Calculated properties

Within HSE06 on r²SCAN geometries, an extra Sb atom in organosilicate glass (SiCOH) whose bridges are one-quarter CH2 (net charge 0, mean of the cells) (remark: not checked against measurements; the glass is a bond-switching model; a lower path may be missing; an electronic state is unsure) is found to have an E_m (10 Å, from lowest-energy site) of 2.09 eV. Within r2SCAN, Ru_i in amorphous Zn2SiO4 (net charge 0, mean of the cells) (remark: not checked against measurements; a learned potential made the glass; charge or spin leaves the guest in some cells; an electronic state is unsure; may be too low, as a lower state was found) is found to have an E_m (10 Å, from lowest-energy site) of 2.75 eV. Within DD-PBE0 on r²SCAN geometries, Ni_i in amorphous Si3N4 (net charge +1, mean of the cells) (remark: not checked against measurements; a learned potential made the glass; the guest binds to a flaw of the glass in some cells; a lower path may be missing) is found to have an E_m (10 Å, from lowest-energy site) of 2.48 eV. an extra K atom in amorphous CaMgSi2O6 (charge 0, mean over cells) was studied in r2SCAN (remark: not checked against measurements; a learned potential made the glass; charge or spin leaves the guest in some cells), where its E_m (10 Å, from lowest-energy site) equals 2.39 eV.